{"compound": "BiScO4", "space_group": "Cmmm", "system": "conduction-band electrons", "method": "HSE06 + SOC", "thermopower S with 1e+18 carriers/cm³ at 600 K [μV K⁻¹]": -426, "thermopower S with 1e+19 carriers/cm³ at 600 K [μV K⁻¹]": -234, "thermopower S with 1e+20 carriers/cm³ at 600 K [μV K⁻¹]": -84}
{"compound": "double perovskite Sr2LaBiO6", "system": "conduction-band electrons", "method": "r2SCAN + SOC", "thermopower S with 1e+18 carriers/cm³ at 600 K [μV K⁻¹]": -571, "thermopower S with 1e+19 carriers/cm³ at 600 K [μV K⁻¹]": -376, "thermopower S with 1e+20 carriers/cm³ at 600 K [μV K⁻¹]": -206, "thermopower S with 1e+21 carriers/cm³ at 600 K [μV K⁻¹]": -88}
{"compound": "RbAuCl4", "space_group": "C2/c", "system": "electrons", "method": "HSE06 + SOC", "remark": "The electrons are so heavy that they may hop rather than move in bands, which the calculation assumes", "thermopower S with 1e+18 carriers/cm³ at 600 K [μV K⁻¹]": -798, "thermopower S with 1e+19 carriers/cm³ at 600 K [μV K⁻¹]": -599, "thermopower S with 1e+20 carriers/cm³ at 600 K [μV K⁻¹]": -400, "thermopower S with 1e+21 carriers/cm³ at 600 K [μV K⁻¹]": -197}
{"compound": "P2TeSe6", "space_group": "R3", "system": "conduction-band electrons", "method": "r2SCAN + SOC", "remark": "The undoped crystal's own electrons and holes change the coefficient by 10 μV/K or more up to 10¹⁸ per cm³ at 900 K, and the second set's often at heavier doping and lower temperature too. Those values hang on the gap, and on giving electrons and holes the same relaxation time. r2SCAN usually makes a gap too narrow. HSE06 gives these bands a gap of 1.58 eV", "thermopower S with 1e+18 carriers/cm³ at 600 K [μV K⁻¹]": -698, "thermopower S with 1e+19 carriers/cm³ at 600 K [μV K⁻¹]": -500, "thermopower S with 1e+20 carriers/cm³ at 600 K [μV K⁻¹]": -303, "thermopower S with 1e+21 carriers/cm³ at 600 K [μV K⁻¹]": -122}
{"compound": "Zn4P6N12Se", "space_group": "I-43m", "system": "holes in the valence band", "method": "HSE06 + SOC", "thermopower S with 1e+18 carriers/cm³ at 600 K [μV K⁻¹]": 853, "thermopower S with 1e+19 carriers/cm³ at 600 K [μV K⁻¹]": 655, "thermopower S with 1e+20 carriers/cm³ at 600 K [μV K⁻¹]": 457, "thermopower S with 1e+21 carriers/cm³ at 600 K [μV K⁻¹]": 260}
{"compound": "LaAuO3", "space_group": "Pbcm", "system": "conduction-band electrons", "method": "HSE06 + SOC", "thermopower S with 1e+18 carriers/cm³ at 600 K [μV K⁻¹]": -743, "thermopower S with 1e+19 carriers/cm³ at 600 K [μV K⁻¹]": -545, "thermopower S with 1e+20 carriers/cm³ at 600 K [μV K⁻¹]": -347, "thermopower S with 1e+21 carriers/cm³ at 600 K [μV K⁻¹]": -159}
{"compound": "cubic thallous iodide", "system": "holes in the valence band", "method": "r2SCAN + SOC", "remark": "The undoped crystal's own electrons and holes change the coefficient by 10 μV/K or more up to 10¹⁸ per cm³ at 900 K, and the second set's often at heavier doping and lower temperature too. Those values hang on the gap, and on giving electrons and holes the same relaxation time. r2SCAN usually makes a gap too narrow. HSE06 gives these bands a gap of 1.26 eV", "thermopower S with 1e+18 carriers/cm³ at 600 K [μV K⁻¹]": 782, "thermopower S with 1e+19 carriers/cm³ at 600 K [μV K⁻¹]": 584, "thermopower S with 1e+20 carriers/cm³ at 600 K [μV K⁻¹]": 388, "thermopower S with 1e+21 carriers/cm³ at 600 K [μV K⁻¹]": 197}
{"compound": "Zn2Si2As3P", "space_group": "C2", "system": "holes in the valence band", "method": "r2SCAN + SOC", "thermopower S with 1e+18 carriers/cm³ at 600 K [μV K⁻¹]": 565, "thermopower S with 1e+19 carriers/cm³ at 600 K [μV K⁻¹]": 373, "thermopower S with 1e+20 carriers/cm³ at 600 K [μV K⁻¹]": 207, "thermopower S with 1e+21 carriers/cm³ at 600 K [μV K⁻¹]": 90}